Simulation summary

r2SCAN+rVV10 run on TlTmTe2 (space group R-3m) finished: formation energy of the most stable exchange antisite pair = 2.20 eV
r2SCAN+rVV10 run on PdPb2Br6 (space group P21/c) finished: ΔEf = -0.84 eV atom⁻¹
r2SCAN run on CuInSe2, doped with 10^18 cm⁻³ Li, grown at 450 °C with anion share 1 and copper share 0.75 finished: acceptor ionization energy = 0.0386 eV
DFT-LDA run on Au3Pd2Sm (space group Imm2) (remark: 4f moments left out) finished: net spin moment = 0.00 μB/atom
PBEsol line-up and work functions (HSE06 valence edge cancels) run on Rh on 1-plane ZnS on Ge(110) finished: index of interface behavior S = 0.17
r2SCAN+rVV10 run on Th2N2IBr (space group P4mm) finished: net spin moment = 0.00 μB/atom
r2SCAN meta-GGA run on Heusler InPd2Mg finished: density = 8.81 g/cm³, cohesive energy per atom = 3.78 eV atom⁻¹, density of states at the Fermi energy = 0.352 per eV per atom
band alignment (HSE06, as a correction to r2SCAN+rVV10) run on PbGeO3 (space group R-3), (0001) surface, against: CdTe finished: conduction-band discontinuity ΔEC with respect to CdTe (HSE06 hybrid functional) = 2.82 eV, HSE06 valence band offset (hole barrier) from CdTe = -0.53 eV, lowest carrier injection barrier from CdTe calculated with the HSE06 hybrid functional = -0.53 eV
HSE06 hybrid DFT run on antifluorite Li2Se finished: calculated VBM–CBM gap = 3.81 eV
r2SCAN meta-GGA run on RbAlO4H4 (space group I-4) finished: volume = 12.2 Å³ per atom
HSE06 hybrid DFT run on NaLaTiO4 (space group P4/nmm) finished: calculated direct band gap = 4.37 eV
ΔSCF r2SCAN with Berry-phase dipoles run on OV⁰ defect in cubic SiC at a strain of (+2, +2, −2)% finished: Stark-shift dipole moment in the z direction = -0.561 D